Relaxed structures from a DFT study of Rh(hfac)(CO)2 adsorbed on Rh(211) precovered with 5.6 NH per nm²

They can include metastable forms and reference structures, such as a clean host or a free molecule. Learned potentials proposed many of the starting structures, and made any amorphous part.

A slab (C7F6H11N10O4Rh121), relaxed in rev-vdW-DF2 with the first 60 atoms held:
159
Lattice="13.4753 0 0 -2.6951 13.2031 0 0 0 27.5" pbc="T T F"
Rh 6.738 0 6
Rh -0.27 1.32 6
Rh 6.199 2.641 6
Rh -0.808 3.961 6
Rh 5.66 5.281 6
Rh -1.347 6.601 6
Rh 5.121 7.922 6
Rh -1.887 9.242 6
Rh 4.582 10.562 6
Rh -2.426 11.883 6
Rh 2.156 0.44 6.778
Rh 8.624 1.76 6.778
Rh 1.617 3.081 6.778
Rh 8.085 4.401 6.778
Rh 1.078 5.721 6.778
Rh 7.546 7.042 6.778
Rh 0.539 8.362 6.778
Rh 7.007 9.682 6.778
Rh 0 11.002 6.778
Rh 6.468 12.323 6.778
Rh 11.05 0.88 7.556
Rh 4.043 2.2 7.556
Rh 10.511 3.521 7.556
Rh 3.504 4.841 7.556
Rh 9.972 6.161 7.556
Rh 2.965 7.482 7.556
Rh 9.433 8.802 7.556
Rh 2.426 10.122 7.556
Rh 8.894 11.443 7.556
Rh 1.887 12.763 7.556
Rh 0 0 8.334
Rh 6.468 1.32 8.334
Rh -0.539 2.641 8.334
Rh 5.929 3.961 8.334
Rh -1.078 5.281 8.334
Rh 5.39 6.601 8.334
Rh -1.617 7.922 8.334
Rh 4.851 9.242 8.334
Rh -2.156 10.562 8.334
Rh 4.312 11.883 8.334
Rh 8.894 0.44 9.112
Rh 1.887 1.76 9.112
Rh 8.355 3.081 9.112
Rh 1.347 4.401 9.112
Rh 7.816 5.721 9.112
Rh 0.808 7.042 9.112
Rh 7.277 8.362 9.112
Rh 0.27 9.682 9.112
Rh 6.738 11.002 9.112
Rh -0.269 12.323 9.112
Rh 4.312 0.88 9.89
Rh 10.78 2.2 9.89
Rh 3.773 3.521 9.89
Rh 10.241 4.841 9.89
Rh 3.234 6.161 9.89
Rh 9.702 7.482 9.89
Rh 2.695 8.802 9.89
Rh 9.163 10.122 9.89
Rh 2.156 11.443 9.89
Rh 8.624 12.763 9.89
Rh 13.188 1.318 10.639
Rh 5.108 7.923 10.641
Rh 4.024 13.193 10.637
Rh 6.184 2.637 10.665
Rh 12.645 3.955 10.667
Rh 5.637 5.275 10.671
Rh 12.107 6.608 10.66
Rh 11.574 9.231 10.658
Rh 4.566 10.552 10.674
Rh 11.031 11.878 10.668
Rh 2.131 0.435 11.418
Rh 8.59 1.757 11.416
Rh 1.591 3.075 11.421
Rh 8.07 4.401 11.424
Rh 1.043 5.712 11.422
Rh 7.521 7.034 11.4
Rh 0.516 8.36 11.434
Rh 6.976 9.674 11.444
Rh -0.022 10.998 11.423
Rh 6.45 12.307 11.416
Rh 2.949 7.483 12.138
Rh 11.028 0.873 12.163
Rh 4.054 2.209 12.159
Rh 10.517 3.521 12.155
Rh 3.509 4.826 12.209
Rh 9.937 6.141 12.164
Rh 9.408 8.813 12.157
Rh 2.442 10.117 12.159
Rh 8.907 11.444 12.155
Rh 1.866 12.771 12.193
Rh -0.533 2.632 13.048
Rh 5.939 3.967 13.015
Rh 5.355 6.615 13.049
Rh 4.343 11.884 13.031
Rh 0.035 0.018 13.058
Rh 6.472 1.304 13.052
Rh -1.068 5.283 13.068
Rh -1.617 7.923 13.121
Rh 4.833 9.239 13.106
Rh -2.122 10.566 13.064
Rh 8.922 0.446 13.681
Rh 1.975 1.769 13.718
Rh 1.361 4.386 13.702
Rh 0.328 9.721 13.743
Rh -0.272 12.345 13.716
Rh 8.288 3.084 13.758
Rh 7.755 5.702 13.784
Rh 0.803 7.015 13.753
Rh 7.316 8.36 13.759
Rh 6.718 10.992 13.775
Rh 3.777 3.569 14.507
Rh 3.206 6.159 14.498
Rh 2.213 11.464 14.533
Rh 4.328 0.882 14.584
N 12.589 1.206 14.579
Rh 10.785 2.176 14.559
Rh 10.239 4.797 14.57
N 11.499 6.37 14.613
Rh 9.72 7.472 14.62
N 4.599 7.815 14.565
N 10.95 9.2 14.605
Rh 9.186 10.169 14.583
Rh 8.639 12.793 14.554
N 3.498 13.08 14.571
Rh 2.668 8.735 14.764
N 7.865 7.087 15.183
H 13.149 1.33 15.432
N 9.358 3.237 15.392
H 12.088 6.487 15.449
H 5.175 7.896 15.414
H 11.531 9.309 15.448
N 1.301 10 15.437
N 7.765 11.256 15.408
H 4.054 13.18 15.432
N 1.748 7.062 15.484
H 7.543 6.994 16.155
Rh 2.715 2.038 16.401
H 9.003 3.177 16.353
C 3.886 3.749 16.416
H 1.388 6.871 16.428
H 0.889 10.014 16.379
H 7.437 11.195 16.379
C 4.393 0.961 16.529
O 1.134 3.264 17.005
O 1.691 0.376 17.139
F -0.747 5.075 17.288
O 5.059 0.619 17.443
O 4.297 4.328 17.358
F -2.225 11.244 17.35
C 0.529 0.414 17.646
C 0.078 2.844 17.569
C -0.303 1.524 17.854
F 11.331 3.609 18.112
C 12.633 3.976 18.07
F 9.476 12.163 18.237
C 10.827 12.243 18.155
H 12.198 1.358 18.308
F -0.48 4.341 19.324
F -2.151 12.008 19.393

A slab (C7F6H11N10O4Rh121), relaxed in rev-vdW-DF2 with the first 60 atoms held:
159
Lattice="13.4753 0 0 -2.6951 13.2031 0 0 0 27.5" pbc="T T F"
Rh 6.738 0 6
Rh -0.27 1.32 6
Rh 6.199 2.641 6
Rh -0.808 3.961 6
Rh 5.66 5.281 6
Rh -1.347 6.601 6
Rh 5.121 7.922 6
Rh -1.887 9.242 6
Rh 4.582 10.562 6
Rh -2.426 11.883 6
Rh 2.156 0.44 6.778
Rh 8.624 1.76 6.778
Rh 1.617 3.081 6.778
Rh 8.085 4.401 6.778
Rh 1.078 5.721 6.778
Rh 7.546 7.042 6.778
Rh 0.539 8.362 6.778
Rh 7.007 9.682 6.778
Rh 0 11.002 6.778
Rh 6.468 12.323 6.778
Rh 11.05 0.88 7.556
Rh 4.043 2.2 7.556
Rh 10.511 3.521 7.556
Rh 3.504 4.841 7.556
Rh 9.972 6.161 7.556
Rh 2.965 7.482 7.556
Rh 9.433 8.802 7.556
Rh 2.426 10.122 7.556
Rh 8.894 11.443 7.556
Rh 1.887 12.763 7.556
Rh 0 0 8.334
Rh 6.468 1.32 8.334
Rh -0.539 2.641 8.334
Rh 5.929 3.961 8.334
Rh -1.078 5.281 8.334
Rh 5.39 6.601 8.334
Rh -1.617 7.922 8.334
Rh 4.851 9.242 8.334
Rh -2.156 10.562 8.334
Rh 4.312 11.883 8.334
Rh 8.894 0.44 9.112
Rh 1.887 1.76 9.112
Rh 8.355 3.081 9.112
Rh 1.347 4.401 9.112
Rh 7.816 5.721 9.112
Rh 0.808 7.042 9.112
Rh 7.277 8.362 9.112
Rh 0.27 9.682 9.112
Rh 6.738 11.002 9.112
Rh -0.269 12.323 9.112
Rh 4.312 0.88 9.89
Rh 10.78 2.2 9.89
Rh 3.773 3.521 9.89
Rh 10.241 4.841 9.89
Rh 3.234 6.161 9.89
Rh 9.702 7.482 9.89
Rh 2.695 8.802 9.89
Rh 9.163 10.122 9.89
Rh 2.156 11.443 9.89
Rh 8.624 12.763 9.89
Rh 13.198 1.319 10.648
Rh 5.111 7.92 10.628
Rh 11.575 9.237 10.63
Rh 4.033 13.198 10.628
Rh 6.182 2.639 10.671
Rh 12.658 3.965 10.654
Rh 5.645 5.287 10.663
Rh 12.119 6.602 10.669
Rh 4.562 10.557 10.667
Rh 11.036 11.879 10.67
Rh 2.15 0.445 11.393
Rh 8.586 1.748 11.422
Rh 1.577 3.064 11.432
Rh 8.074 4.4 11.394
Rh 1.068 5.72 11.382
Rh 7.521 7.02 11.437
Rh 0.515 8.353 11.433
Rh 6.978 9.68 11.415
Rh -0.027 11.005 11.43
Rh 6.447 12.315 11.438
Rh 2.435 10.129 12.143
Rh 11.06 0.879 12.166
Rh 4.027 2.205 12.185
Rh 10.489 3.526 12.185
Rh 3.49 4.82 12.21
Rh 9.976 6.15 12.172
Rh 2.937 7.48 12.167
Rh 9.4 8.792 12.16
Rh 8.894 11.456 12.179
Rh 1.847 12.768 12.197
Rh 6.467 1.272 13.012
Rh 12.882 2.622 12.98
Rh 5.392 6.641 13.028
Rh -1.624 7.955 13.032
Rh 11.316 10.526 13.018
Rh 5.871 3.953 13.059
Rh 12.348 5.277 13.112
Rh 4.869 9.248 13.064
Rh 4.337 11.879 13.058
Rh 10.707 13.187 13.076
Rh 8.329 3.076 13.747
Rh 7.306 8.366 13.685
Rh 0.303 9.694 13.742
Rh 8.91 0.48 13.756
Rh 1.846 1.796 13.84
Rh 1.315 4.378 13.766
Rh 0.79 7.03 13.774
Rh 6.711 10.97 13.784
Rh -0.293 12.321 13.772
Rh 7.75 5.745 13.929
Rh 3.243 6.198 14.441
Rh 10.784 2.284 14.483
Rh 3.674 3.586 14.532
Rh 10.227 4.792 14.52
Rh 4.359 0.913 14.575
Rh 9.729 7.509 14.556
N 4.512 7.789 14.616
Rh 2.713 8.787 14.568
N 10.987 9.122 14.61
Rh 9.198 10.1 14.555
Rh 2.172 11.467 14.558
Rh 8.566 12.748 14.597
N 3.465 13.057 14.568
N 1.04 0.2 14.662
N 6.94 4.092 14.691
N 0.012 5.494 14.719
N 9.96 0.8 15.436
H -1.892 9.262 15.435
N 1.337 9.909 15.406
N 7.786 11.112 15.436
H 4.018 13.195 15.427
N 9.007 5.97 15.496
H 5.074 7.879 15.474
H 0.664 0.13 15.617
H 6.61 3.958 15.657
H -0.297 5.4 15.695
H 9.57 0.786 16.389
C 4.828 1.421 16.425
C 3.66 3.947 16.431
H 0.986 9.868 16.371
H 7.411 11.003 16.386
H 8.71 5.884 16.476
Rh 2.974 2.042 16.594
O 5.794 1.371 17.112
O 1.121 2.845 17.213
O 3.879 4.747 17.277
F -1.235 10.86 17.296
F 12.264 4.081 17.409
O 2.442 0.226 17.485
C 0.194 2.163 17.734
C -1.416 13.153 17.912
C 0.162 0.785 18.021
F 11.301 2.28 18.181
C 12.451 2.997 18.189
C -1.549 11.678 18.343
H 12.719 0.367 18.424
F 10.679 11.35 18.744
F -0.697 11.391 19.346
F 12.648 3.435 19.457

A slab (C7F6H11N10O4Rh121), relaxed in rev-vdW-DF2 with the first 60 atoms held:
159
Lattice="13.4753 0 0 -2.6951 13.2031 0 0 0 27.5" pbc="T T F"
Rh 6.738 0 6
Rh -0.27 1.32 6
Rh 6.199 2.641 6
Rh -0.808 3.961 6
Rh 5.66 5.281 6
Rh -1.347 6.601 6
Rh 5.121 7.922 6
Rh -1.887 9.242 6
Rh 4.582 10.562 6
Rh -2.426 11.883 6
Rh 2.156 0.44 6.778
Rh 8.624 1.76 6.778
Rh 1.617 3.081 6.778
Rh 8.085 4.401 6.778
Rh 1.078 5.721 6.778
Rh 7.546 7.042 6.778
Rh 0.539 8.362 6.778
Rh 7.007 9.682 6.778
Rh 0 11.002 6.778
Rh 6.468 12.323 6.778
Rh 11.05 0.88 7.556
Rh 4.043 2.2 7.556
Rh 10.511 3.521 7.556
Rh 3.504 4.841 7.556
Rh 9.972 6.161 7.556
Rh 2.965 7.482 7.556
Rh 9.433 8.802 7.556
Rh 2.426 10.122 7.556
Rh 8.894 11.443 7.556
Rh 1.887 12.763 7.556
Rh 0 0 8.334
Rh 6.468 1.32 8.334
Rh -0.539 2.641 8.334
Rh 5.929 3.961 8.334
Rh -1.078 5.281 8.334
Rh 5.39 6.601 8.334
Rh -1.617 7.922 8.334
Rh 4.851 9.242 8.334
Rh -2.156 10.562 8.334
Rh 4.312 11.883 8.334
Rh 8.894 0.44 9.112
Rh 1.887 1.76 9.112
Rh 8.355 3.081 9.112
Rh 1.347 4.401 9.112
Rh 7.816 5.721 9.112
Rh 0.808 7.042 9.112
Rh 7.277 8.362 9.112
Rh 0.27 9.682 9.112
Rh 6.738 11.002 9.112
Rh -0.269 12.323 9.112
Rh 4.312 0.88 9.89
Rh 10.78 2.2 9.89
Rh 3.773 3.521 9.89
Rh 10.241 4.841 9.89
Rh 3.234 6.161 9.89
Rh 9.702 7.482 9.89
Rh 2.695 8.802 9.89
Rh 9.163 10.122 9.89
Rh 2.156 11.443 9.89
Rh 8.624 12.763 9.89
Rh 6.72 0.001 10.639
Rh 13.185 1.321 10.64
Rh 12.12 6.598 10.633
Rh 5.1 7.924 10.643
Rh 6.18 2.629 10.664
Rh 12.65 3.954 10.672
Rh 5.636 5.282 10.666
Rh 11.578 9.24 10.672
Rh 4.561 10.561 10.667
Rh 11.033 11.878 10.67
Rh 2.125 0.431 11.402
Rh 8.604 1.76 11.409
Rh 1.592 3.071 11.435
Rh 8.073 4.396 11.411
Rh 1.06 5.706 11.425
Rh 7.519 7.028 11.409
Rh 0.517 8.355 11.428
Rh 6.987 9.69 11.428
Rh -0.014 10.999 11.43
Rh 6.441 12.316 11.413
Rh 11.019 0.884 12.168
Rh 4.042 2.213 12.181
Rh 10.51 3.524 12.158
Rh 3.512 4.837 12.179
Rh 9.956 6.156 12.165
Rh 2.943 7.465 12.177
Rh 9.447 8.817 12.163
Rh 2.426 10.124 12.153
Rh 8.901 11.426 12.174
Rh 1.854 12.748 12.162
Rh 13.422 0.01 13.01
Rh 5.941 3.97 12.99
Rh -1.597 7.909 13.033
Rh 4.854 9.252 13.045
Rh 11.313 10.572 13.046
Rh 6.463 1.305 13.051
Rh -0.53 2.638 13.062
Rh -1.059 5.289 13.057
Rh 5.39 6.63 13.058
Rh 4.321 11.892 13.053
Rh 8.907 0.455 13.678
Rh 1.929 1.765 13.75
Rh 7.797 5.712 13.716
Rh 0.873 7.028 13.699
Rh 7.308 8.343 13.713
Rh 8.263 3.071 13.791
Rh 1.333 4.383 13.76
Rh 0.205 9.692 13.767
Rh 6.689 11.022 13.775
Rh -0.369 12.298 13.786
Rh 4.277 0.8 14.537
Rh 10.24 4.853 14.545
Rh 9.758 7.442 14.531
N 12.563 1.222 14.599
Rh 10.767 2.198 14.57
Rh 3.863 3.456 14.597
N 11.542 6.447 14.601
N 4.504 7.918 14.595
Rh 2.697 8.787 14.558
Rh 9.139 10.134 14.569
Rh 2.188 11.412 14.565
Rh 8.632 12.802 14.558
N 3.403 13.096 14.587
Rh 3.357 6.165 14.781
N 2.432 0.487 15.182
H 6.653 0.034 15.445
H 13.154 1.326 15.433
N 9.369 3.309 15.381
N 2.361 4.535 15.391
H 5.082 8.091 15.439
N 8.379 8.487 15.364
N 1.285 9.87 15.389
N 7.746 11.295 15.413
Rh 5.836 5.113 15.504
H 12.108 6.57 15.451
C 5.216 3.306 16.05
H 2.15 0.45 16.169
H 7.786 8.32 16.208
H 8.971 3.316 16.332
H 2.044 4.41 16.36
H 0.954 9.814 16.359
H 7.361 11.197 16.363
C 4.363 5.889 16.56
O 5.578 2.529 16.869
O 6.229 8.021 16.939
O 7.4 5.256 16.951
O 4.011 6.032 17.675
C 7.511 5.636 18.154
C 6.307 7.806 18.178
F 8.4 3.451 18.59
F 9.772 5.146 18.704
F 4.389 9.123 18.694
C 6.951 6.737 18.819
F 6.343 10.093 18.836
C 8.492 4.752 18.96
C 5.678 8.918 19.047
H 7.062 6.779 19.9
F 8.306 4.813 20.294
F 5.711 8.671 20.374

A slab (C7F6H11N10O4Rh121), relaxed in rev-vdW-DF2 with the first 60 atoms held:
159
Lattice="13.4753 0 0 -2.6951 13.2031 0 0 0 27.5" pbc="T T F"
Rh 6.738 0 6
Rh -0.27 1.32 6
Rh 6.199 2.641 6
Rh -0.808 3.961 6
Rh 5.66 5.281 6
Rh -1.347 6.601 6
Rh 5.121 7.922 6
Rh -1.887 9.242 6
Rh 4.582 10.562 6
Rh -2.426 11.883 6
Rh 2.156 0.44 6.778
Rh 8.624 1.76 6.778
Rh 1.617 3.081 6.778
Rh 8.085 4.401 6.778
Rh 1.078 5.721 6.778
Rh 7.546 7.042 6.778
Rh 0.539 8.362 6.778
Rh 7.007 9.682 6.778
Rh 0 11.002 6.778
Rh 6.468 12.323 6.778
Rh 11.05 0.88 7.556
Rh 4.043 2.2 7.556
Rh 10.511 3.521 7.556
Rh 3.504 4.841 7.556
Rh 9.972 6.161 7.556
Rh 2.965 7.482 7.556
Rh 9.433 8.802 7.556
Rh 2.426 10.122 7.556
Rh 8.894 11.443 7.556
Rh 1.887 12.763 7.556
Rh 0 0 8.334
Rh 6.468 1.32 8.334
Rh -0.539 2.641 8.334
Rh 5.929 3.961 8.334
Rh -1.078 5.281 8.334
Rh 5.39 6.601 8.334
Rh -1.617 7.922 8.334
Rh 4.851 9.242 8.334
Rh -2.156 10.562 8.334
Rh 4.312 11.883 8.334
Rh 8.894 0.44 9.112
Rh 1.887 1.76 9.112
Rh 8.355 3.081 9.112
Rh 1.347 4.401 9.112
Rh 7.816 5.721 9.112
Rh 0.808 7.042 9.112
Rh 7.277 8.362 9.112
Rh 0.27 9.682 9.112
Rh 6.738 11.002 9.112
Rh -0.269 12.323 9.112
Rh 4.312 0.88 9.89
Rh 10.78 2.2 9.89
Rh 3.773 3.521 9.89
Rh 10.241 4.841 9.89
Rh 3.234 6.161 9.89
Rh 9.702 7.482 9.89
Rh 2.695 8.802 9.89
Rh 9.163 10.122 9.89
Rh 2.156 11.443 9.89
Rh 8.624 12.763 9.89
Rh 6.719 0 10.64
Rh 13.185 1.322 10.64
Rh 12.111 6.597 10.64
Rh 5.102 7.924 10.638
Rh 6.182 2.634 10.669
Rh 12.649 3.955 10.671
Rh 5.644 5.281 10.659
Rh 11.574 9.241 10.671
Rh 4.564 10.557 10.674
Rh 11.031 11.877 10.67
Rh 2.126 0.429 11.399
Rh 8.604 1.758 11.405
Rh 1.587 3.078 11.44
Rh 8.074 4.399 11.403
Rh 1.052 5.707 11.426
Rh 7.517 7.036 11.413
Rh 0.51 8.362 11.419
Rh 6.984 9.68 11.44
Rh -0.016 10.999 11.429
Rh 6.442 12.313 11.411
Rh 11.017 0.88 12.164
Rh 4.034 2.214 12.173
Rh 10.515 3.524 12.157
Rh 3.52 4.833 12.158
Rh 9.948 6.155 12.177
Rh 2.937 7.474 12.16
Rh 9.442 8.818 12.168
Rh 2.428 10.126 12.16
Rh 8.901 11.424 12.174
Rh 1.858 12.747 12.164
Rh 13.427 0.013 13.01
Rh 5.938 3.974 13.029
Rh 5.402 6.619 13.047
Rh -1.604 7.914 13.041
Rh 11.309 10.575 13.049
Rh 4.324 11.887 13.043
Rh 6.461 1.304 13.053
Rh -0.534 2.642 13.058
Rh -1.052 5.282 13.068
Rh 4.851 9.239 13.058
Rh 8.908 0.451 13.675
Rh 1.917 1.755 13.742
Rh 7.795 5.701 13.69
Rh 0.832 7.05 13.69
Rh 7.308 8.335 13.747
Rh 8.267 3.073 13.757
Rh 1.331 4.381 13.794
Rh 0.209 9.699 13.761
Rh 6.687 11.016 13.774
Rh -0.359 12.308 13.795
Rh 3.829 3.508 14.484
Rh 3.254 6.189 14.545
Rh 9.748 7.45 14.54
Rh 8.637 12.8 14.547
Rh 4.284 0.86 14.55
N 12.569 1.215 14.588
Rh 10.772 2.192 14.561
Rh 10.249 4.847 14.564
N 11.53 6.46 14.591
N 4.5 7.808 14.603
Rh 2.7 8.777 14.57
Rh 9.134 10.123 14.577
Rh 2.195 11.443 14.561
N 3.396 13.13 14.594
N 2.443 0.507 15.188
H 6.676 0.049 15.434
H 13.161 1.31 15.423
N 9.353 3.289 15.364
N 2.487 4.596 15.383
H 12.087 6.593 15.448
H 5.072 7.922 15.45
N 8.363 8.483 15.422
N 1.306 9.894 15.372
N 7.75 11.303 15.412
H 2.118 0.463 16.162
H 8.981 3.232 16.319
H 0.953 9.866 16.334
H 2.207 4.595 16.377
H 8.001 8.379 16.379
H 7.375 11.24 16.367
F 11.417 9.527 17.239
O 0.158 2.193 17.459
C -0.161 3.298 17.546
Rh -0.634 5.073 17.689
C 11.071 4.559 17.849
O -1.177 7.042 17.766
O 1.337 5.623 17.87
F 3.966 5.911 17.857
C -0.384 8.019 18.011
F 3.801 8.085 18.027
C 1.757 6.816 18.068
O 10.006 4.239 18.154
C 1 7.99 18.159
C -1.134 9.347 18.196
F -0.293 10.418 18.17
C 3.253 6.906 18.413
H 1.524 8.916 18.383
F -1.766 9.362 19.396
F 3.407 6.816 19.762

A slab (C7F6H11N10O4Rh121), relaxed in rev-vdW-DF2 with the first 60 atoms held:
159
Lattice="13.4753 0 0 -2.6951 13.2031 0 0 0 27.5" pbc="T T F"
Rh 6.738 0 6
Rh -0.27 1.32 6
Rh 6.199 2.641 6
Rh -0.808 3.961 6
Rh 5.66 5.281 6
Rh -1.347 6.601 6
Rh 5.121 7.922 6
Rh -1.887 9.242 6
Rh 4.582 10.562 6
Rh -2.426 11.883 6
Rh 2.156 0.44 6.778
Rh 8.624 1.76 6.778
Rh 1.617 3.081 6.778
Rh 8.085 4.401 6.778
Rh 1.078 5.721 6.778
Rh 7.546 7.042 6.778
Rh 0.539 8.362 6.778
Rh 7.007 9.682 6.778
Rh 0 11.002 6.778
Rh 6.468 12.323 6.778
Rh 11.05 0.88 7.556
Rh 4.043 2.2 7.556
Rh 10.511 3.521 7.556
Rh 3.504 4.841 7.556
Rh 9.972 6.161 7.556
Rh 2.965 7.482 7.556
Rh 9.433 8.802 7.556
Rh 2.426 10.122 7.556
Rh 8.894 11.443 7.556
Rh 1.887 12.763 7.556
Rh 0 0 8.334
Rh 6.468 1.32 8.334
Rh -0.539 2.641 8.334
Rh 5.929 3.961 8.334
Rh -1.078 5.281 8.334
Rh 5.39 6.601 8.334
Rh -1.617 7.922 8.334
Rh 4.851 9.242 8.334
Rh -2.156 10.562 8.334
Rh 4.312 11.883 8.334
Rh 8.894 0.44 9.112
Rh 1.887 1.76 9.112
Rh 8.355 3.081 9.112
Rh 1.347 4.401 9.112
Rh 7.816 5.721 9.112
Rh 0.808 7.042 9.112
Rh 7.277 8.362 9.112
Rh 0.27 9.682 9.112
Rh 6.738 11.002 9.112
Rh -0.269 12.323 9.112
Rh 4.312 0.88 9.89
Rh 10.78 2.2 9.89
Rh 3.773 3.521 9.89
Rh 10.241 4.841 9.89
Rh 3.234 6.161 9.89
Rh 9.702 7.482 9.89
Rh 2.695 8.802 9.89
Rh 9.163 10.122 9.89
Rh 2.156 11.443 9.89
Rh 8.624 12.763 9.89
Rh 13.192 1.323 10.633
Rh 5.115 7.929 10.636
Rh 11.565 9.233 10.644
Rh 4.023 13.19 10.642
Rh 6.19 2.632 10.671
Rh -0.807 3.954 10.666
Rh 5.661 5.28 10.668
Rh 12.114 6.595 10.659
Rh 4.564 10.552 10.679
Rh 11.034 11.883 10.661
Rh 2.137 0.429 11.414
Rh 8.596 1.761 11.431
Rh 8.075 4.402 11.416
Rh 1.075 5.73 11.412
Rh 7.533 7.041 11.411
Rh 0.531 8.348 11.373
Rh 6.992 9.675 11.442
Rh -0.01 10.973 11.417
Rh 6.443 12.298 11.432
Rh 1.592 3.094 11.464
Rh 11.017 0.872 12.153
Rh 4.049 2.205 12.166
Rh 10.504 3.531 12.172
Rh 3.516 4.837 12.185
Rh 9.967 6.152 12.209
Rh 2.938 7.472 12.171
Rh 9.434 8.818 12.206
Rh 2.423 10.118 12.172
Rh 8.906 11.436 12.165
Rh 1.861 12.744 12.187
Rh 11.822 7.937 12.946
Rh 6.486 1.27 13.025
Rh -0.53 2.596 13.03
Rh 12.337 5.258 13.044
Rh 5.363 6.628 12.965
Rh 11.3 10.599 12.991
Rh 0.015 0.007 13.053
Rh 5.877 3.943 13.065
Rh 4.868 9.227 13.086
Rh 4.308 11.864 13.099
Rh 8.915 0.432 13.689
Rh 0.235 9.656 13.656
Rh -0.29 12.266 13.689
Rh 1.921 1.718 13.75
Rh 0.759 7.069 13.778
Rh 7.332 8.354 13.766
Rh 6.744 10.98 13.776
Rh 8.31 3.035 13.891
Rh 1.311 4.403 13.916
Rh 7.786 5.759 13.879
Rh 4.369 0.819 14.525
Rh 10.821 2.154 14.546
Rh 10.229 4.817 14.509
Rh 3.323 6.203 14.539
Rh 2.639 8.811 14.505
N 12.616 1.181 14.606
Rh 3.758 3.478 14.581
Rh 9.812 7.472 14.631
Rh 2.08 11.381 14.55
Rh 8.633 12.796 14.557
N 3.434 12.97 14.634
N 6.908 4.188 14.7
N -0.109 5.546 14.661
N 4.456 7.9 14.658
Rh 9.21 10.175 14.655
N 7.92 7.177 15.26
H 13.203 1.297 15.443
N 2.986 1.845 15.417
N 7.74 11.285 15.423
N 9.537 3.268 15.477
N 2.527 4.708 15.487
H 5.064 7.996 15.483
H 4.009 13.132 15.473
H -0.447 5.611 15.633
O 0.161 8.577 15.604
Rh -1.851 9.329 15.613
H 6.546 4.111 15.66
C 11.067 7.419 16.095
H 7.567 7.139 16.224
C 1.359 8.993 16.178
H 2.612 1.718 16.364
H 7.447 11.251 16.408
H 9.241 3.234 16.461
H 2.17 4.718 16.451
C 9.955 10 16.461
C 1.499 10.449 16.473
O -0.873 11.066 16.486
C 0.344 11.241 16.784
O 11.563 6.732 16.926
H 2.364 10.673 17.108
F 1.437 6.817 17.218
C 1.671 8.14 17.41
O 9.647 10.219 17.58
F 2.309 0.127 17.743
F 1.772 12.963 17.742
F 2.967 8.276 17.799
C 0.56 12.362 17.826
F 0.9 8.511 18.47
F 0.466 11.822 19.065
